Calculated properties

rev-vdW-DF2 gives Bi2MgTe4 in R-3m, #166 a net magnetization of 0.0 Bohr magnetons per atom.
r²SCAN predicts that CuFeVS4 in P-42c, #112 has a net magnetization of 0.0 Bohr magnetons per atom.
r²SCAN+rVV10 gives PbI2 in I-42d, #122 a net magnetization of 0.0 Bohr magnetons per atom.
r²SCAN predicts that ZnFe3O6 in R3, #146 has a net magnetization of 0.1 Bohr magnetons per atom.
r²SCAN+D4 gives SiH3F3·H2O in P21, #4 a net magnetization of 0.0 Bohr magnetons per atom.
r²SCAN predicts that RuSi4P4 in P1, #1 has a net magnetization of 0.0 Bohr magnetons per atom.
r²SCAN+rVV10 gives K5CoO2Te in P4/mmm, #123 a net magnetization of 0.0 Bohr magnetons per atom.
r²SCAN gives URhB4 in Cmmm (remark: the magnetic order is undecided) a net magnetization of 0.4 Bohr magnetons per atom.
r²SCAN+rVV10 predicts that Sr4Cu2Fe2O9 in P4/mmm, #123 has a net magnetization of 0.0 Bohr magnetons per atom.
GGA-PBE gives La4As3 in R-3m, #166 a net magnetization of 0.0 Bohr magnetons per atom.
r²SCAN gives NiBe8B in R3m a net magnetization of 0.0 Bohr magnetons per atom.
r²SCAN gives ZnMn2O3 in Imm2, #44 a net magnetization of 0.0 Bohr magnetons per atom.
GGA-PBE predicts that Y4NiGa12 in Im-3m, #229 has a net magnetization of 0.0 Bohr magnetons per atom.
r²SCAN predicts that Na3MoSe3 in R-3, #148 has a net magnetization of 0.0 Bohr magnetons per atom.
r²SCAN predicts that RbHfTe3 in P63/mmc has a net magnetization of 0.0 Bohr magnetons per atom.
r²SCAN predicts that Ta2Co21B6 in Fm-3m, #225 (remark: the magnetic order is undecided) has a net magnetization of 0.9 Bohr magnetons per atom.